1. CaTiTeO6 (space group P312): DFT (r2SCAN) largest phonon frequency in the Brillouin zone 747 cm-1, highest long-wavelength LO phonon frequency ω_LO 747 cm-1, ⟨ω_ph⟩ 391 cm-1, Debye temperature θ_D from the average phonon frequency 751 K, max. phononic bandgap width 34 cm-1, zero-point energy correction 72.8 meV/atom
2. orthorhombic K2NaInAs2 (space group #72): r²SCAN+rVV10 largest phonon frequency in the Brillouin zone 223 cm-1, highest long-wavelength LO phonon frequency ω_LO 223 cm-1, ⟨ω_ph⟩ 125 cm-1, Debye temperature θ_D from the average phonon frequency 239 K, max. phononic bandgap width 0 cm-1, zero-point energy correction 23.2 meV/atom
3. Ti3Nb2C4 (space group C2/m): DFT (r2SCAN) largest phonon frequency in the Brillouin zone 705 cm-1, ⟨ω_ph⟩ 411 cm-1, Debye temperature θ_D from the average phonon frequency 788 K, max. phononic bandgap width 114 cm-1, zero-point energy correction 76.4 meV/atom, gravimetric heat capacity at constant volume (298 K) 0.426 kJ/(kg K)
4. trigonal Mg2In2SeS4 (space group #164): r²SCAN+rVV10 largest phonon frequency in the Brillouin zone 406 cm-1, ⟨ω_ph⟩ 198 cm-1, Debye temperature θ_D from the average phonon frequency 381 K, max. phononic bandgap width 32 cm-1, zero-point energy correction 36.9 meV/atom, gravimetric heat capacity at constant volume (298 K) 0.422 kJ/(kg K)
5. Mg2Cu (space group Fddd): DFT (r2SCAN) largest phonon frequency in the Brillouin zone 282 cm-1, ⟨ω_ph⟩ 184 cm-1, Debye temperature θ_D from the average phonon frequency 353 K, max. phononic bandgap width 0 cm-1, zero-point energy correction 34.2 meV/atom, gravimetric heat capacity at constant volume (298 K) 0.621 kJ/(kg K)
6. beta-VO(PO4) (space group Pnma): DFT (r2SCAN) largest phonon frequency in the Brillouin zone 1199 cm-1, highest long-wavelength LO phonon frequency ω_LO 1199 cm-1, ⟨ω_ph⟩ 505 cm-1, Debye temperature θ_D from the average phonon frequency 969 K, max. phononic bandgap width 242 cm-1, zero-point energy correction 93.9 meV/atom
7. tetragonal Mn2FeGe5 (space group #118): DFT (r2SCAN) (remark: may be too low, without LO-TO splitting) largest phonon frequency in the Brillouin zone 330 cm-1
8. tetragonal ordered Ga0.5Al0.5P (space group #115): DFT (r2SCAN) largest phonon frequency in the Brillouin zone 478 cm-1, highest long-wavelength LO phonon frequency ω_LO 477 cm-1, ⟨ω_ph⟩ 280 cm-1, Debye temperature θ_D from the average phonon frequency 537 K, max. phononic bandgap width 21 cm-1, zero-point energy correction 52.1 meV/atom
9. orthorhombic Ce2SiO4Te (space group #57): r²SCAN+U largest phonon frequency in the Brillouin zone 954 cm-1, highest long-wavelength LO phonon frequency ω_LO 944 cm-1, ⟨ω_ph⟩ 340 cm-1, Debye temperature θ_D from the average phonon frequency 652 K, max. phononic bandgap width 243 cm-1, zero-point energy correction 63.2 meV/atom
10. orthorhombic BaBiO2Cl (space group #63): DFT (r2SCAN) largest phonon frequency in the Brillouin zone 583 cm-1, highest long-wavelength LO phonon frequency ω_LO 583 cm-1, ⟨ω_ph⟩ 217 cm-1, Debye temperature θ_D from the average phonon frequency 417 K, max. phononic bandgap width 0 cm-1, zero-point energy correction 40.4 meV/atom
11. orthorhombic metaboric acid (H3B3O6): r²SCAN+rVV10 (remark: has imaginary modes) largest phonon frequency in the Brillouin zone 3501 cm-1, highest long-wavelength LO phonon frequency ω_LO 3501 cm-1
12. hexagonal Mn6Si2B (space group #189): DFT (r2SCAN) largest phonon frequency in the Brillouin zone 615 cm-1, ⟨ω_ph⟩ 268 cm-1, Debye temperature θ_D from the average phonon frequency 513 K, max. phononic bandgap width 164 cm-1, zero-point energy correction 49.8 meV/atom, gravimetric heat capacity at constant volume (298 K) 0.487 kJ/(kg K)
13. LaSb3O9 (space group Cmcm): DFT (r2SCAN) largest phonon frequency in the Brillouin zone 864 cm-1, ⟨ω_ph⟩ 385 cm-1, Debye temperature θ_D from the average phonon frequency 739 K, max. phononic bandgap width 35 cm-1, zero-point energy correction 71.7 meV/atom, gravimetric heat capacity at constant volume (298 K) 0.368 kJ/(kg K)
14. Ag2MnSb2S6 (space group C2/m): DFT (r2SCAN) largest phonon frequency in the Brillouin zone 289 cm-1, ⟨ω_ph⟩ 151 cm-1, Debye temperature θ_D from the average phonon frequency 289 K, max. phononic bandgap width 0 cm-1, zero-point energy correction 28.0 meV/atom, gravimetric heat capacity at constant volume (298 K) 0.369 kJ/(kg K)
15. columbite-type nickel metavanadate: r²SCAN+U largest phonon frequency in the Brillouin zone 908 cm-1, highest long-wavelength LO phonon frequency ω_LO 904 cm-1, ⟨ω_ph⟩ 410 cm-1, Debye temperature θ_D from the average phonon frequency 787 K, max. phononic bandgap width 0 cm-1, zero-point energy correction 76.3 meV/atom
16. monoclinic MnOF (space group #12): r²SCAN+U largest phonon frequency in the Brillouin zone 811 cm-1, highest long-wavelength LO phonon frequency ω_LO 797 cm-1, ⟨ω_ph⟩ 344 cm-1, Debye temperature θ_D from the average phonon frequency 659 K, max. phononic bandgap width 10 cm-1, zero-point energy correction 63.9 meV/atom
17. cubic K2Sn2O3: DFT (r2SCAN) largest phonon frequency in the Brillouin zone 704 cm-1, highest long-wavelength LO phonon frequency ω_LO 701 cm-1, ⟨ω_ph⟩ 220 cm-1, Debye temperature θ_D from the average phonon frequency 421 K, max. phononic bandgap width 225 cm-1, zero-point energy correction 40.8 meV/atom
18. hexagonal RbAgTe (space group #194): r²SCAN+rVV10 largest phonon frequency in the Brillouin zone 156 cm-1, highest long-wavelength LO phonon frequency ω_LO 154 cm-1, ⟨ω_ph⟩ 83 cm-1, Debye temperature θ_D from the average phonon frequency 160 K, max. phononic bandgap width 14 cm-1, zero-point energy correction 15.5 meV/atom
19. trigonal Ba3MgIr2O9 (space group #164): DFT (r2SCAN) (remark: may be too low, without LO-TO splitting) largest phonon frequency in the Brillouin zone 736 cm-1
20. monoclinic CuCdAlS3 (space group #8): DFT (r2SCAN) largest phonon frequency in the Brillouin zone 502 cm-1, highest long-wavelength LO phonon frequency ω_LO 502 cm-1, ⟨ω_ph⟩ 222 cm-1, Debye temperature θ_D from the average phonon frequency 427 K, max. phononic bandgap width 21 cm-1, zero-point energy correction 41.4 meV/atom
21. hexagonal CaCuSb (space group #194): DFT (r2SCAN) (remark: may be too low, without LO-TO splitting) largest phonon frequency in the Brillouin zone 224 cm-1
22. tetragonal Ba2CuAuO4 (space group #123): DFT (r2SCAN) (remark: may be too low, without LO-TO splitting) largest phonon frequency in the Brillouin zone 585 cm-1
23. triclinic FeSc2VO6 (space group #1): r²SCAN+U largest phonon frequency in the Brillouin zone 742 cm-1, highest long-wavelength LO phonon frequency ω_LO 742 cm-1, ⟨ω_ph⟩ 363 cm-1, Debye temperature θ_D from the average phonon frequency 696 K, max. phononic bandgap width 0 cm-1, zero-point energy correction 67.4 meV/atom
24. monoclinic Ba2Ca(BO3)2 (space group #12): DFT (r2SCAN) largest phonon frequency in the Brillouin zone 1330 cm-1, highest long-wavelength LO phonon frequency ω_LO 1329 cm-1, ⟨ω_ph⟩ 443 cm-1, Debye temperature θ_D from the average phonon frequency 850 K, max. phononic bandgap width 259 cm-1, zero-point energy correction 82.4 meV/atom